Calculated properties

| crystal | system | functional | remark | C_Q(¹⁷O) [MHz] | quadrupole asymmetry parameter η |
|---|---|---|---|---|---|
| amorphous-phase InGaZnO4 | O atom (bonded to 1 In, 1 Ga and 1 Zn at 1.84 to 2.10 Å), defect-free, quenched sample 6 | r2SCAN meta-GGA | such values missed their lab check; a learned potential made the glass; the sign means little, as η is near 1 | -5.41 | 0.95 |